HSE06 (relaxed in HSE06) gives substitutional Cl on the O site in amorphous In-Ga-O (In:Ga = 3:1) (parent site O, CN = 4: Ga (1.97 Å), In (2.12, 2.19, 2.32 Å)) (remark: a learned potential made the glass; not checked against measurements; one site in one model; includes a lasting rearrangement of the glass) a (+1/-1) CTL below the CBM of -0.78 eV. DFT (r2SCAN) gives an O atom (bonded to 2 In and 2 Zn; 3.35 Å from the defect) at an O vacancy holding one H (charge +1; as H on metal; the missing O was bonded to 2 In and 1 Zn; nearest metals In at 2.1 Å, In at 2.1 Å, Zn at 2.2 Å, In at 3.2 Å and Zn at 3.2 Å) in In-Ga-Zn oxide (amorphous, 5:1:3 metal atomic ratio) (remark: such values missed their lab check; a learned potential made the glass) an oxygen-17 quadrupolar coupling C_Q of 2.27 MHz and an EFG asymmetry parameter η of 0.77.